Simulation summary

Within rev-vdW-DF2//r2SCAN+rVV10, the reaction Mo(cht)(CO)2* + H2 → Mo(cht)(CO)(H2)* + CO on β-Si3N4(0001) with 6.0 OH and 6.0 NH per nm², carrying the product of Mo(cht)(CO)3 → Mo(cht)(CO)2* + CO (1.50 nm² cell) (remark: not checked against measurements; the precursor's own reaction is doubtful; the slab has a lower form) is found to have an adsorbed-product state energy with respect to the isolated reactants of 1.45 eV, a reaction energy from the separated reactants to the separated products of 1.46 eV and a by-product desorption energy of 0.02 eV.
The reaction Ru(dmbd)(CO)2* + H2 → Ru(dmbd)(CO)(H2)* + CO on a-HfO₂ (OH coverage 6.7 nm⁻²) after Ru(dmbd)(CO)₃(g) → Ru(dmbd)(CO)₂(ads) + CO(g) (1.19 nm² cell) was studied in HSE06-D3(BJ)//r2SCAN+rVV10 (remark: not checked against measurements; one patch of a glass that a learned potential made; the precursor's own reaction is doubtful), where its adsorbed-product state energy with respect to the isolated reactants equals 0.88 eV and its by-product desorption energy equals 0.32 eV.
The reaction Ru(tmm)(CO)3 → Ru(tmm)(CO)2* + CO* (Ru(tmm)(CO)3 = tricarbonyl(trimethylenemethane)ruthenium) at a full inhibitor layer of 1,2-ethanedithiol (bound by ethanedithiol → C2H5S2* + ½ H2; 3.2 per nm²) on bare Ru(0001) slab (1.57 nm² cell) was studied in optB88-vdW//r2SCAN+rVV10 (remark: not checked against measurements; the inhibitors move aside, over an unknown barrier), where its adsorbed-product state energy with respect to the isolated reactants equals -1.35 eV.
The reaction Ru(acac)2* + H2 → RuH(acac)* + Hacac on amorphous WO3 with 4.1 OH per nm² (a model of tungsten's native oxide), carrying the product of O-H* + Ru(acac)3 → O-Ru(acac)2* + Hacac (1.46 nm² cell) was studied in optB88-vdW//r2SCAN+rVV10 (remark: not checked against measurements; one patch of a glass that a learned potential made; the precursor's own reaction is doubtful), where its adsorbed-product state energy with respect to the isolated reactants equals 0.79 eV, its reaction energy from the separated reactants to the separated products equals 1.55 eV and its by-product desorption energy equals 0.76 eV.
The reaction Ru(tmm)(CO)3 → Ru(tmm)(CO)2* + CO* (Ru(tmm)(CO)3 = tricarbonyl(trimethylenemethane)ruthenium) on bare Cu(111) slab (0.88 nm² cell) was studied in RPBE//r2SCAN+rVV10 (remark: not checked against measurements), where its adsorbed-product state energy with respect to the isolated reactants equals 0.77 eV.
The reaction O-H* + Ru(EtCp)2 → O-Ru(EtCp)* + EtCpH (Ru(EtCp)2 = bis(ethylcyclopentadienyl)ruthenium) at a full inhibitor layer of (dimethylamino)dimethyl(3,3,3-trifluoropropyl)silane (bound by SiMe2(C2H4CF3)(NMe2) + H* → SiC5H10F3* + C2H7N; 2.1 per nm²) on amorphous SiO₂ with 4.1 OH/nm² (1.45 nm² cell) was studied in rev-vdW-DF2//r2SCAN+rVV10 (remark: not checked against measurements; one patch of a glass that a learned potential made; the slab has a lower form), where its adsorbed-product state energy with respect to the isolated reactants equals 1.48 eV.
The reaction O-H* + Hf(NMe2)4 → O-Hf(NMe2)3* + HNMe2 (Hf(NMe2)4 = tetrakis(dimethylamido)hafnium) at a full inhibitor layer of bis(dimethylamino)dimethylsilane (bound by SiMe2(NMe2)2 + H* → SiC4H12N* + C2H7N; 1.9 per nm²), less one molecule per cell, on amorphous RuO₂ film on Ru(0001) bearing 3.8 OH/nm² (model of the native oxide on Ru) (1.57 nm² cell) was studied in rev-vdW-DF2//r2SCAN+rVV10 (remark: not checked against measurements; its electronic state is in doubt; one patch of a glass that a learned potential made), where its reaction energy from the separated reactants to the separated products equals -2.08 eV.
The reaction HfCp2Me2 → Hf(C5H5)2Me* + Me* (HfCp2Me2 = bis(cyclopentadienyl)dimethylhafnium) on bare Co(0001) slab (0.84 nm² cell) was studied in rev-vdW-DF2//r2SCAN+rVV10 (remark: not checked against measurements), where its annealed-surface reaction energy, separated reactants to adsorbed products equals -1.50 eV.
Within rev-vdW-DF2//r2SCAN+rVV10, the reaction Ru(dmbd)(CO)3 → Ru(dmbd)(CO)2* + CO (Ru(dmbd)(CO)3 = tricarbonyl(2,3-dimethylbutadiene)ruthenium) on bare a-Al₂O₃ (1.11 nm² cell) (remark: not checked against measurements; one patch of a glass that a learned potential made) is found to have an adsorbed-product state energy with respect to the isolated reactants of -0.06 eV and a reaction energy from the separated reactants to the separated products of 0.26 eV.
The reaction RuCpEt(CO)2 → RuC9H10O2* (in which its C bonds to the surface's N; RuCpEt(CO)2 = dicarbonyl(cyclopentadienyl)(ethyl)ruthenium) on bare (100) face of TiN (1.16 nm² cell) was studied in optB88-vdW//r2SCAN+rVV10 (remark: not checked against measurements), where its adsorbed-product state energy with respect to the isolated reactants equals -1.20 eV.
Within optB88-vdW//r2SCAN+rVV10, the reaction [C4H9O3P]H* + MoO2Cl2 → [C4H9O3P]MoOCl2(OH)* at a full inhibitor layer of butylphosphonic acid (bound by BuPO3H2 → PC4H10O3* + H*; 2.8 per nm²) on w-CoO(0001) with a bridging OH density of 5.7 × 10¹⁴ cm⁻² (Co native oxide model) (1.40 nm² cell) (remark: not checked against measurements; a chelated product may be lower; its electronic state is in doubt; this method nearly closes the oxide's gap) is found to have an adsorbed-product state energy with respect to the isolated reactants of -1.20 eV.
The reaction Si-H* + MoO2Cl2 → Si-(MoO2Cl2·H)* on Si(100)-(2×1) surface with one NH₂ and one H per dimer and all NH₂ groups aligned on one side of the row (1.18 nm² cell) was studied in rev-vdW-DF2//r2SCAN+rVV10 (remark: not checked against measurements), where its adsorbed-product state energy with respect to the isolated reactants equals -1.20 eV.
Within optB88-vdW//r2SCAN+rVV10, the reaction C4H10O3P* + H2 → BuPO3H2 + H* at a full inhibitor layer of butylphosphonic acid (bound by BuPO3H2 → PC4H10O3* + H*; 3.8 per nm²) on bare C54-TiSi2(001) (1.57 nm² cell) (remark: r2SCAN+rVV10 missed its lab check on layers' densities and losses; the slab has a lower form) is found to have an adsorbed-product state energy with respect to the isolated reactants of 0.68 eV, a reaction energy from the separated reactants to the separated products of 3.91 eV, a net reaction energy with reactants and products at infinite separation and the surface annealed of 3.31 eV and a by-product desorption energy of 3.23 eV.
Within optB88-vdW//r2SCAN+rVV10, the reaction Hf(MeCp)2Me2 → Hf(MeCp)Me2* + MeCp* (Hf(MeCp)2Me2 = dimethylbis(methylcyclopentadienyl)hafnium) on bare Mo(110) slab (1.12 nm² cell) (remark: not checked against measurements) is found to have an annealed-surface reaction energy, separated reactants to adsorbed products of -2.70 eV.
Within rev-vdW-DF2//r2SCAN+rVV10, the reaction O-H* + Mo(MeCp)(CO)2(NO) → O-Mo(CO)2(NO)* + MeCpH (Mo(MeCp)(CO)2(NO) = dicarbonyl(methylcyclopentadienyl)(nitrosyl)molybdenum) on amorphous MoO₃ with 4.1 × 10¹⁴ OH/cm² (model of Mo native oxide) (1.46 nm² cell) (remark: not checked against measurements; a structure isn't fully relaxed; one patch of a glass that a learned potential made) is found to have a reaction energy from the separated reactants to the separated products of 0.08 eV and a by-product desorption energy of 0.87 eV.
The reaction [C6H6N]* + MoCl5 → Cl* + [C6H6N]MoCl4 at a full inhibitor layer of aniline (bound by aniline + OH* → C6H6N* + H2O; 4.9 per nm²), less one molecule per cell, on hydroxylated w-ZnO(0001) with 5.6 bridging OH nm⁻² (1.44 nm² cell) was studied in rev-vdW-DF2//r2SCAN+rVV10 (remark: not checked against measurements; in the adsorbed product the ligand only bridges to the surface; its electronic state is in doubt; other bonds change too; the polar slab has an unscreened field; the reference layer relaxed to a lower form), where its adsorbed-product state energy with respect to the isolated reactants equals -1.47 eV.